Relaxed structures from a DFT study of an adatom of S on free-standing monolayer 1T-PtSe2

They can include metastable forms and reference structures, such as a clean host or a free molecule. Learned potentials proposed many of the starting structures, and made any amorphous part.

A slab (Pt25SSe50, charge +1, net moment 1 μB), relaxed in HSE06:
76
Lattice="18.4601 0 0 -9.23 15.9869 0 0 0 19" pbc="T T F"
Se 5.539 7.441 7.542
Se 9.231 7.44 7.541
Se 3.706 4.238 7.581
Se 7.383 4.212 7.583
Se 11.063 4.238 7.579
Se -0.003 4.283 7.628
Se 14.774 4.284 7.627
Se -1.845 7.5 7.626
Se 1.844 7.494 7.602
Se 12.927 7.494 7.601
Se 1.804 1 7.737
Se 5.51 1.014 7.687
Se 9.257 1.015 7.686
Se 12.964 1.001 7.735
Se -3.694 10.694 7.672
Se 0.005 10.693 7.673
Se 3.691 10.716 7.71
Se 7.384 10.679 7.675
Se 11.079 10.716 7.708
Se -1.845 13.859 7.7
Se 16.614 1.106 7.768
Se -5.603 13.852 7.772
Se 1.913 13.851 7.772
Se 5.669 13.849 8.029
Se 9.098 13.849 8.028
Pt 7.385 6.375 8.85
Pt 1.856 3.225 8.926
Pt 5.538 3.189 8.923
Pt 9.231 3.189 8.922
Pt 12.913 3.225 8.925
Pt -3.696 6.429 8.919
Pt 0.006 6.429 8.919
Pt 3.697 6.395 8.871
Pt 11.074 6.394 8.87
Pt 5.525 9.546 8.93
Pt 9.246 9.546 8.928
Pt 11.1 0 9.048
Pt -1.845 3.276 8.986
Pt -5.532 9.605 8.96
Pt -1.845 9.616 8.959
Pt 1.843 9.605 8.962
Pt -3.698 12.803 9.009
Pt 0.008 12.803 9.009
Pt -1.845 15.985 9
Pt 3.669 -0.001 9.05
Pt 3.712 12.782 9.136
Pt 11.057 12.783 9.134
Pt -0.03 0.097 9.168
Pt 14.798 0.098 9.166
Pt 7.384 12.577 9.339
Se 5.544 5.344 10.179
Se 9.227 5.343 10.178
Se -1.845 5.414 10.248
Se 1.866 5.364 10.201
Se 12.905 5.364 10.201
Se -3.69 8.536 10.248
Se -0.001 8.536 10.249
Se 3.685 8.486 10.225
Se 7.386 8.468 10.194
Se 11.085 8.486 10.222
Se 3.691 2.184 10.269
Se 7.385 2.159 10.258
Se 11.078 2.184 10.267
Se 0.037 2.301 10.324
Se 14.732 2.302 10.323
Se -5.504 11.7 10.332
Se -1.845 11.734 10.289
Se 1.813 11.7 10.334
Se -3.689 14.936 10.327
Se -0.001 14.936 10.326
Se 5.445 11.51 10.44
Se 9.323 11.509 10.436
Se -7.399 14.954 10.432
Se 3.706 14.956 10.431
S 7.384 15.784 10.649
Se 7.38 13.805 11.459

A slab (Pt25SSe50), relaxed in HSE06:
76
Lattice="18.4601 0 0 -9.23 15.9869 0 0 0 19" pbc="T T F"
Se 1.83 1.048 7.212
Se 5.515 1.049 7.218
Se 9.206 1.048 7.217
Se 12.897 1.049 7.219
Se 16.582 1.048 7.213
Se 11.048 4.25 7.204
Se -0.024 4.259 7.212
Se 3.693 4.264 7.2
Se 7.365 4.25 7.203
Se 14.721 4.263 7.201
Se -1.867 7.45 7.218
Se 1.819 7.449 7.218
Se 9.206 7.447 7.198
Se 5.517 7.451 7.203
Se 12.896 7.451 7.204
Se -3.712 10.646 7.217
Se -0.024 10.646 7.221
Se 3.665 10.646 7.217
Se 7.358 10.641 7.204
Se 11.054 10.64 7.203
Se -5.558 13.843 7.218
Se -1.868 13.841 7.221
Se 1.821 13.841 7.222
Se 5.511 13.843 7.219
Se 9.206 13.814 7.201
Pt 1.847 3.198 8.512
Pt 5.523 3.187 8.51
Pt 9.206 3.184 8.512
Pt 12.89 3.187 8.511
Pt 16.566 3.198 8.513
Pt -0.024 6.383 8.526
Pt 3.675 6.387 8.51
Pt 7.363 6.383 8.504
Pt 11.05 6.383 8.505
Pt 14.738 6.387 8.51
Pt -1.869 9.579 8.522
Pt 1.822 9.579 8.522
Pt 5.514 9.579 8.512
Pt 9.206 9.576 8.504
Pt 12.898 9.579 8.512
Pt -3.715 12.776 8.522
Pt -0.024 12.776 8.525
Pt 3.667 12.776 8.522
Pt 7.359 12.768 8.51
Pt 11.054 12.767 8.51
Pt 9.206 15.945 8.512
Pt -5.56 15.972 8.525
Pt -1.869 15.973 8.522
Pt 1.822 15.973 8.523
Pt 5.512 15.972 8.527
Se -0.024 2.118 9.73
Se 3.677 2.128 9.818
Se 7.361 2.121 9.818
Se 11.052 2.121 9.819
Se 14.736 2.128 9.82
Se -1.883 5.318 9.819
Se 1.835 5.318 9.819
Se 5.521 5.319 9.812
Se 9.206 5.318 9.809
Se 12.891 5.32 9.812
Se -3.718 8.512 9.819
Se -0.024 8.514 9.827
Se 3.671 8.512 9.819
Se 7.362 8.512 9.809
Se 11.05 8.512 9.809
Se -5.564 11.708 9.818
Se -1.871 11.71 9.826
Se 1.823 11.71 9.826
Se 5.517 11.708 9.819
Se 9.207 11.702 9.812
Se -7.412 14.895 9.819
Se -3.715 14.907 9.827
Se -0.024 14.909 9.826
Se 3.667 14.907 9.828
Se 7.364 14.895 9.82
S -0.025 2.116 11.802

A slab (Pt25SSe50), relaxed in HSE06:
76
Lattice="18.4601 0 0 -9.23 15.9869 0 0 0 19" pbc="T T F"
Se 1.854 1.062 7.211
Se 5.539 1.063 7.217
Se 9.23 1.062 7.216
Se 12.921 1.063 7.217
Se 16.607 1.062 7.212
Se 0 4.272 7.212
Se 3.716 4.277 7.199
Se 7.388 4.264 7.203
Se 11.071 4.264 7.202
Se 14.744 4.277 7.2
Se -1.843 7.463 7.217
Se 1.843 7.463 7.217
Se 5.541 7.464 7.202
Se 9.23 7.461 7.197
Se 12.919 7.465 7.202
Se -3.689 10.66 7.216
Se 0 10.66 7.22
Se 3.689 10.66 7.215
Se 7.382 10.654 7.202
Se 11.078 10.654 7.203
Se 9.23 13.828 7.2
Se -5.535 13.857 7.217
Se -1.845 13.855 7.22
Se 1.845 13.855 7.22
Se 5.535 13.857 7.217
Pt 3.694 -0.001 8.524
Pt 7.384 0 8.521
Pt 11.076 0 8.521
Pt 14.766 -0.001 8.525
Pt 1.871 3.212 8.512
Pt 5.546 3.201 8.509
Pt 9.23 3.198 8.511
Pt 12.914 3.201 8.508
Pt 16.59 3.212 8.512
Pt 0 6.397 8.525
Pt 3.699 6.4 8.508
Pt 7.386 6.396 8.503
Pt 11.073 6.397 8.503
Pt 14.761 6.401 8.509
Pt -5.538 9.593 8.511
Pt -1.846 9.593 8.521
Pt 1.846 9.593 8.521
Pt 5.538 9.592 8.511
Pt 9.23 9.59 8.503
Pt -3.691 12.79 8.521
Pt 0 12.79 8.523
Pt 3.691 12.79 8.52
Pt 7.383 12.781 8.508
Pt 11.078 12.781 8.509
Pt 9.23 15.959 8.512
Se 0.002 2.131 9.731
Se 3.701 2.142 9.818
Se 7.384 2.135 9.818
Se 11.076 2.135 9.817
Se 14.758 2.142 9.818
Se -1.86 5.332 9.818
Se 1.859 5.332 9.818
Se 5.545 5.333 9.811
Se 9.23 5.332 9.808
Se 12.915 5.333 9.811
Se -3.695 8.525 9.817
Se 0 8.527 9.826
Se 3.695 8.525 9.817
Se 7.386 8.526 9.808
Se 11.074 8.526 9.808
Se -5.541 11.722 9.818
Se -1.847 11.723 9.825
Se 1.847 11.723 9.824
Se 5.541 11.722 9.817
Se 9.23 11.716 9.811
Se -7.388 14.909 9.818
Se -3.692 14.921 9.826
Se 0 14.923 9.825
Se 3.691 14.921 9.825
Se 7.388 14.908 9.818
S 0.006 2.129 11.803

A slab (Pt25SSe50, charge -1, net moment 1 μB), relaxed in HSE06:
76
Lattice="18.4601 0 0 -9.23 15.9869 0 0 0 19" pbc="T T F"
Se 3.826 4.341 7.156
Se 7.404 4.269 7.226
Se 11.051 4.28 7.23
Se 5.553 7.475 7.226
Se 9.241 7.467 7.24
Se 7.386 10.628 7.231
Se 5.515 1.06 7.263
Se 9.224 1.062 7.254
Se 12.925 1.055 7.295
Se 14.752 4.258 7.289
Se -1.852 7.44 7.289
Se 1.829 7.444 7.263
Se 12.926 7.458 7.272
Se -0.014 10.648 7.259
Se -3.701 10.653 7.27
Se 3.686 10.655 7.254
Se 11.076 10.663 7.272
Se -1.862 13.849 7.259
Se 1.835 13.849 7.262
Se 9.217 13.844 7.289
Se -5.559 13.861 7.289
Se 5.53 13.864 7.295
Se 1.788 1.08 7.37
Se 16.594 1.055 7.373
Se -0.017 4.206 7.37
Pt 5.556 3.209 8.533
Pt 3.711 6.404 8.533
Pt 7.391 6.399 8.532
Pt 3.676 0.006 8.598
Pt 1.912 3.235 8.57
Pt 9.228 3.195 8.55
Pt 12.894 3.196 8.56
Pt -0.003 6.379 8.598
Pt 11.072 6.395 8.557
Pt 14.762 6.386 8.591
Pt -1.853 9.584 8.572
Pt 1.837 9.583 8.556
Pt 5.535 9.591 8.55
Pt 9.228 9.589 8.557
Pt 12.918 9.59 8.575
Pt -3.703 12.788 8.572
Pt -0.013 12.782 8.56
Pt 3.677 12.781 8.57
Pt 7.369 12.767 8.561
Pt 11.065 12.789 8.591
Pt -1.858 15.984 8.556
Pt 1.831 15.978 8.57
Pt 5.514 15.973 8.639
Pt 16.574 3.173 8.67
Pt 9.189 15.965 8.67
Se 5.552 5.337 9.833
Se 9.223 5.327 9.847
Se 7.379 8.522 9.847
Se 7.38 2.128 9.855
Se 11.057 2.125 9.867
Se 14.703 2.133 9.935
Se 3.724 2.163 9.861
Se -1.857 5.337 9.918
Se 1.889 5.342 9.861
Se 12.9 5.32 9.872
Se -3.697 8.526 9.883
Se -0.001 8.531 9.874
Se 3.687 8.525 9.855
Se 11.07 8.523 9.871
Se -5.54 11.72 9.883
Se -1.854 11.719 9.868
Se 1.829 11.711 9.862
Se 5.522 11.711 9.867
Se 9.212 11.709 9.872
Se -7.383 14.908 9.918
Se -3.689 14.918 9.874
Se -0.019 14.913 9.861
Se 3.648 14.896 9.897
Se 7.352 14.864 9.935
Se -0.246 1.989 10.153
S 17.099 1.343 11.844

A slab (Pt25SSe50, charge -1, net moment 1 μB), relaxed in HSE06:
76
Lattice="18.4601 0 0 -9.23 15.9869 0 0 0 19" pbc="T T F"
Se 3.706 4.241 7.577
Se 7.384 4.217 7.58
Se 11.063 4.242 7.576
Se 0.004 4.29 7.616
Se 14.765 4.291 7.615
Se 5.543 7.442 7.559
Se 9.226 7.442 7.559
Se -1.845 7.507 7.624
Se 1.849 7.488 7.6
Se 12.92 7.487 7.599
Se 1.814 1.011 7.74
Se 5.504 1.023 7.674
Se 9.266 1.024 7.673
Se 12.955 1.011 7.737
Se 16.612 1.143 7.714
Se -3.696 10.691 7.683
Se 0.005 10.691 7.683
Se 3.708 10.716 7.719
Se 7.385 10.691 7.697
Se 11.061 10.716 7.719
Se -1.845 13.856 7.713
Se -5.604 13.85 7.781
Se 1.913 13.85 7.78
Se 5.666 13.868 8.039
Se 9.104 13.868 8.041
Pt 1.856 3.229 8.921
Pt 5.539 3.185 8.915
Pt 9.231 3.185 8.914
Pt 12.914 3.229 8.92
Pt -3.699 6.431 8.913
Pt 0.008 6.43 8.913
Pt 3.695 6.388 8.876
Pt 7.385 6.365 8.864
Pt 11.074 6.388 8.876
Pt 5.53 9.542 8.944
Pt 9.239 9.543 8.945
Pt -1.845 3.279 8.97
Pt -5.54 9.599 8.963
Pt -1.845 9.614 8.965
Pt 1.85 9.599 8.963
Pt -3.695 12.796 9.019
Pt 0.004 12.797 9.019
Pt -5.551 15.985 9.043
Pt -1.845 15.981 8.995
Pt 1.86 15.985 9.041
Pt 3.719 12.784 9.139
Pt 11.051 12.784 9.14
Pt -0.045 0.111 9.162
Pt 14.814 0.111 9.161
Pt 7.384 12.583 9.339
Se 7.385 2.149 10.243
Se 5.541 5.327 10.18
Se 9.229 5.327 10.179
Se -1.845 5.41 10.239
Se 1.86 5.366 10.201
Se 12.909 5.365 10.2
Se 0.004 8.531 10.25
Se 3.686 8.476 10.226
Se 7.385 8.452 10.205
Se 11.084 8.476 10.226
Se 3.692 2.178 10.256
Se 11.077 2.178 10.255
Se 0.027 2.312 10.311
Se 14.742 2.311 10.31
Se -3.694 8.531 10.25
Se -5.511 11.692 10.332
Se -1.845 11.716 10.307
Se 1.821 11.692 10.331
Se -3.697 14.923 10.33
Se 0.006 14.923 10.33
Se 5.439 11.507 10.445
Se 9.33 11.507 10.446
Se -7.37 14.945 10.427
Se 3.681 14.947 10.425
S 7.384 15.812 10.642
Se 7.383 13.821 11.441

A slab (Pt25SSe50, charge -2), relaxed in HSE06:
76
Lattice="18.4601 0 0 -9.23 15.9869 0 0 0 19" pbc="T T F"
Se 4.09 4.493 7.02
Se 5.512 1.059 7.325
Se 9.237 1.072 7.342
Se 7.443 4.276 7.294
Se 11.065 4.291 7.335
Se 1.827 7.441 7.325
Se 5.578 7.505 7.294
Se 9.269 7.483 7.337
Se -0.018 10.647 7.336
Se 7.403 10.635 7.335
Se 3.701 10.661 7.342
Se -1.865 13.846 7.336
Se 1.84 13.852 7.348
Se 12.94 1.06 7.425
Se 14.77 4.245 7.436
Se -1.863 7.439 7.389
Se 12.938 7.458 7.39
Se -3.703 10.652 7.369
Se 11.082 10.673 7.39
Se -5.565 13.851 7.389
Se 5.542 13.874 7.425
Se 9.216 13.867 7.437
Se 1.744 1.062 7.493
Se -0.054 4.177 7.493
Se 16.599 1.057 7.551
Pt 7.371 0.003 8.625
Pt 1.873 3.213 8.626
Pt 5.575 3.224 8.562
Pt 9.239 3.2 8.645
Pt 3.733 6.414 8.562
Pt 7.402 6.406 8.6
Pt 1.842 9.579 8.625
Pt 5.545 9.599 8.645
Pt -0.012 12.783 8.639
Pt 3.674 0.017 8.677
Pt 12.897 3.195 8.688
Pt 0.005 6.371 8.677
Pt 11.082 6.399 8.669
Pt 14.771 6.385 8.715
Pt -5.535 9.594 8.687
Pt -1.848 9.584 8.665
Pt 9.237 9.595 8.669
Pt -3.7 12.792 8.665
Pt 3.677 12.78 8.669
Pt 7.369 12.769 8.688
Pt 11.069 12.797 8.715
Pt 1.83 15.978 8.669
Pt 16.572 3.167 8.847
Pt 5.509 15.971 8.786
Pt 9.183 15.966 8.847
Se 7.376 2.124 9.935
Se 3.719 2.207 9.868
Se 1.925 5.315 9.868
Se 5.553 5.338 9.861
Se 9.22 5.329 9.936
Se 0.014 8.531 9.95
Se 3.681 8.524 9.935
Se 7.379 8.518 9.936
Se 1.825 11.705 9.941
Se -3.681 14.931 9.95
Se -0.027 14.912 9.941
Se 11.062 2.11 9.989
Se 12.902 5.322 9.996
Se -1.835 5.355 10.041
Se -3.685 8.535 9.991
Se 11.078 8.527 9.987
Se -5.527 11.726 9.991
Se -1.845 11.725 9.956
Se 5.512 11.722 9.988
Se 9.213 11.71 9.996
Se -7.356 14.917 10.041
Se 3.628 14.884 10.013
Se 14.683 2.123 10.098
Se 7.334 14.852 10.098
Se -0.287 1.966 10.403
S 16.906 1.234 11.98

A slab (Pt25SSe50, charge +1, net moment 1 μB), relaxed in rev-vdW-DF2:
76
Lattice="18.5935 0 0 -9.2967 16.1024 0 0 0 19" pbc="T T F"
Se 7.439 4.294 7.142
Se 11.158 4.292 7.149
Se 5.574 7.515 7.142
Se 9.297 7.515 7.136
Se 13.018 7.515 7.149
Se 7.435 10.74 7.144
Se 11.157 10.734 7.143
Se 1.879 1.063 7.176
Se 5.584 1.063 7.168
Se 9.3 1.066 7.164
Se 13.022 1.069 7.175
Se 16.743 1.07 7.186
Se 0.008 4.292 7.184
Se 3.738 4.296 7.152
Se 14.86 4.304 7.166
Se -1.853 7.513 7.174
Se 1.848 7.51 7.168
Se -3.71 10.737 7.165
Se 0.001 10.736 7.172
Se 3.712 10.74 7.16
Se 9.306 13.938 7.156
Se -5.566 13.955 7.169
Se -1.853 13.952 7.175
Se 1.86 13.955 7.172
Se 5.578 13.968 7.17
Pt 11.156 0 8.497
Pt 14.876 0.004 8.516
Pt 1.897 3.227 8.51
Pt 5.586 3.221 8.48
Pt 9.295 3.222 8.477
Pt 13.005 3.224 8.491
Pt 16.707 3.239 8.52
Pt -0.003 6.44 8.513
Pt 3.719 6.438 8.479
Pt 7.435 6.443 8.467
Pt 11.151 6.444 8.471
Pt 14.866 6.45 8.491
Pt -5.58 9.663 8.478
Pt -1.859 9.663 8.498
Pt 1.859 9.66 8.493
Pt 5.575 9.663 8.475
Pt 9.294 9.662 8.468
Pt -7.433 12.874 8.482
Pt -3.713 12.879 8.5
Pt 0.004 12.88 8.502
Pt 3.72 12.884 8.493
Pt 7.441 12.883 8.482
Pt -5.566 16.095 8.509
Pt -1.854 16.1 8.499
Pt 9.312 16.068 8.513
Se 3.738 2.149 9.836
Se -0.015 2.154 9.77
Se 7.437 2.154 9.811
Se 11.148 2.154 9.815
Se 14.855 2.161 9.839
Se -1.881 5.38 9.839
Se 1.872 5.371 9.832
Se 5.583 5.371 9.807
Se 9.29 5.374 9.798
Se 12.999 5.377 9.814
Se -3.729 8.592 9.816
Se -0.001 8.591 9.829
Se 3.724 8.582 9.806
Se 7.436 8.588 9.796
Se 11.147 8.59 9.798
Se -5.583 11.804 9.813
Se -1.858 11.806 9.829
Se 1.865 11.805 9.823
Se 5.585 11.806 9.807
Se 9.297 11.801 9.809
Se -7.428 15.01 9.837
Se -3.71 15.024 9.834
Se 0.003 15.03 9.828
Se 3.716 15.029 9.829
Se 7.442 15.016 9.834
S 0.016 2.131 11.864

A slab (Pt25SSe50), relaxed in rev-vdW-DF2:
76
Lattice="18.5935 0 0 -9.2967 16.1024 0 0 0 19" pbc="T T F"
Se 5.582 7.489 7.536
Se 9.293 7.489 7.536
Se 7.437 4.244 7.571
Se -0.002 4.319 7.608
Se 3.735 4.27 7.564
Se 11.14 4.27 7.564
Se 14.877 4.319 7.608
Se 1.861 7.549 7.589
Se 13.014 7.549 7.589
Se -1.859 7.558 7.61
Se 1.826 1.016 7.71
Se 5.555 1.024 7.67
Se 9.32 1.024 7.67
Se 13.048 1.016 7.71
Se 16.734 1.131 7.732
Se -3.725 10.771 7.663
Se 0.006 10.771 7.663
Se 3.725 10.795 7.694
Se 7.437 10.768 7.658
Se 11.15 10.795 7.694
Se -1.859 13.954 7.694
Se -5.642 13.953 7.757
Se 1.923 13.953 7.757
Se 5.709 13.963 7.996
Se 9.166 13.964 7.996
Pt 1.869 3.245 8.927
Pt 5.578 3.207 8.928
Pt 9.297 3.207 8.928
Pt 13.006 3.246 8.927
Pt 3.722 6.433 8.883
Pt 7.437 6.409 8.869
Pt 11.153 6.433 8.883
Pt -3.725 6.476 8.924
Pt 0.006 6.476 8.924
Pt 5.569 9.611 8.934
Pt 9.306 9.611 8.934
Pt -1.859 3.303 8.987
Pt -5.582 9.673 8.969
Pt -1.859 9.684 8.969
Pt 1.863 9.673 8.968
Pt -3.728 12.891 9.022
Pt 0.01 12.891 9.022
Pt -1.859 16.096 9.008
Pt 3.697 0 9.05
Pt 11.178 0 9.05
Pt 3.746 12.879 9.134
Pt 11.129 12.88 9.134
Pt -0.031 0.103 9.153
Pt 14.906 0.103 9.153
Pt 7.437 12.687 9.321
Se 1.874 5.394 10.228
Se 5.579 5.366 10.211
Se 9.295 5.366 10.211
Se 13 5.394 10.228
Se 3.719 8.539 10.248
Se 7.437 8.519 10.22
Se 11.156 8.539 10.248
Se 3.715 2.193 10.293
Se 7.438 2.166 10.285
Se 11.16 2.193 10.293
Se 0.034 2.321 10.348
Se 14.841 2.321 10.348
Se -1.859 5.452 10.273
Se -3.722 8.595 10.276
Se 0.003 8.595 10.276
Se -1.859 11.813 10.324
Se -5.557 11.783 10.359
Se 1.838 11.782 10.359
Se -3.72 15.04 10.355
Se 0.001 15.04 10.355
Se -7.458 15.066 10.449
Se 3.739 15.066 10.449
Se 5.488 11.596 10.456
Se 9.387 11.596 10.456
S 7.437 15.926 10.657
Se 7.438 13.909 11.464

A slab (Pt25SSe50, charge -1, net moment 1 μB), relaxed in rev-vdW-DF2:
76
Lattice="18.5935 0 0 -9.2967 16.1024 0 0 0 19" pbc="T T F"
Se 7.458 4.301 7.226
Se 11.13 4.315 7.223
Se 3.852 4.371 7.161
Se 5.594 7.528 7.226
Se 9.308 7.521 7.236
Se 7.443 10.702 7.223
Se 5.562 1.07 7.263
Se 9.297 1.072 7.256
Se 13.024 1.069 7.291
Se 16.721 1.066 7.348
Se 14.856 4.293 7.278
Se -1.858 7.498 7.284
Se 1.849 7.502 7.263
Se 13.023 7.515 7.266
Se -3.722 10.733 7.267
Se -0.006 10.729 7.26
Se 3.718 10.736 7.256
Se 11.16 10.741 7.266
Se 9.287 13.94 7.278
Se -5.591 13.965 7.284
Se -1.867 13.953 7.26
Se 1.855 13.953 7.263
Se 5.578 13.965 7.291
Se 1.817 1.101 7.357
Se 0.003 4.243 7.357
Pt 3.71 0.008 8.617
Pt 7.431 0.001 8.581
Pt 5.595 3.232 8.56
Pt 9.3 3.221 8.573
Pt 12.991 3.224 8.578
Pt 1.931 3.262 8.598
Pt 0.003 6.429 8.617
Pt 3.737 6.449 8.56
Pt 7.447 6.446 8.555
Pt 11.156 6.444 8.576
Pt 14.873 6.435 8.606
Pt -5.577 9.662 8.593
Pt -1.861 9.656 8.593
Pt 1.857 9.656 8.581
Pt 5.58 9.664 8.573
Pt 9.299 9.66 8.576
Pt -3.724 12.883 8.593
Pt -0.006 12.878 8.585
Pt 3.712 12.878 8.594
Pt 7.429 12.859 8.578
Pt 11.15 12.883 8.606
Pt 1.852 16.098 8.593
Pt 16.706 3.205 8.665
Pt 5.564 16.094 8.651
Pt 9.269 16.085 8.666
Se 7.436 2.148 9.902
Se 11.146 2.147 9.912
Se 3.75 2.177 9.912
Se 1.901 5.38 9.912
Se 5.595 5.377 9.883
Se 9.295 5.369 9.891
Se 12.998 5.363 9.912
Se -3.718 8.589 9.924
Se 0.003 8.593 9.918
Se 3.719 8.586 9.902
Se 7.438 8.586 9.891
Se 11.155 8.587 9.912
Se -5.577 11.808 9.924
Se -1.862 11.807 9.913
Se 1.851 11.8 9.909
Se 5.573 11.8 9.912
Se 9.284 11.796 9.912
Se -3.713 15.029 9.918
Se -0.012 15.026 9.909
Se 3.689 15.012 9.939
Se 14.832 2.152 9.974
Se -1.867 5.373 9.951
Se -7.436 15.02 9.951
Se 7.42 14.989 9.974
Se -0.213 2.024 10.155
S 17.193 1.339 11.839

A slab (Pt25SSe50, charge -2), relaxed in rev-vdW-DF2:
76
Lattice="18.5935 0 0 -9.2967 16.1024 0 0 0 19" pbc="T T F"
Se 14.564 4.474 7.055
Se 9.29 1.078 7.318
Se 13.04 1.069 7.303
Se 7.461 4.322 7.291
Se 11.118 4.301 7.274
Se -1.843 7.495 7.303
Se 1.873 7.495 7.349
Se 5.569 7.511 7.346
Se 9.273 7.528 7.305
Se 12.99 7.544 7.274
Se -3.726 10.738 7.318
Se 0.013 10.726 7.309
Se 3.728 10.73 7.332
Se 7.436 10.745 7.346
Se 11.143 10.7 7.291
Se 1.874 13.948 7.309
Se -1.856 13.953 7.322
Se 5.602 13.954 7.349
Se 5.561 1.071 7.39
Se 16.818 1.082 7.438
Se 0.035 4.217 7.438
Se 3.725 4.275 7.388
Se -5.585 13.972 7.39
Se 9.316 13.959 7.388
Se 1.87 1.067 7.489
Pt 11.168 0.002 8.625
Pt 9.289 3.222 8.639
Pt 12.996 3.236 8.583
Pt 16.694 3.244 8.611
Pt 11.147 6.446 8.602
Pt 14.852 6.45 8.583
Pt -1.855 9.65 8.625
Pt -5.583 9.667 8.639
Pt 0.01 12.876 8.636
Pt 14.893 0.012 8.667
Pt 5.605 3.221 8.671
Pt -0.001 6.42 8.667
Pt 3.72 6.431 8.691
Pt 7.436 6.443 8.653
Pt 1.862 9.654 8.653
Pt 5.578 9.662 8.668
Pt 9.294 9.662 8.653
Pt -7.425 12.858 8.671
Pt -3.707 12.875 8.664
Pt 3.727 12.883 8.653
Pt 7.446 12.886 8.691
Pt -1.847 16.096 8.663
Pt 1.889 3.201 8.8
Pt -9.265 16.087 8.8
Pt -5.558 16.091 8.764
Se 14.865 2.207 9.906
Se -1.916 5.346 9.906
Se 13.008 5.372 9.901
Se 7.448 2.131 10.002
Se 11.168 2.141 9.956
Se 1.855 5.388 10.039
Se 5.599 5.361 9.999
Se 9.306 5.366 9.951
Se -3.708 8.581 9.957
Se -0.009 8.59 9.966
Se 3.715 8.593 9.996
Se 7.437 8.588 9.992
Se 11.162 8.581 9.951
Se -5.559 11.808 10.002
Se -1.841 11.792 9.962
Se 1.861 11.807 9.97
Se 5.572 11.809 9.996
Se 9.312 11.794 10
Se -3.668 14.999 10.024
Se 0.023 15.021 9.962
Se 3.713 15.036 9.966
Se 7.417 15.022 10.039
Se 3.773 2.142 10.103
Se -7.405 14.984 10.103
Se 0.239 2.009 10.361
S 1.583 1.233 11.945
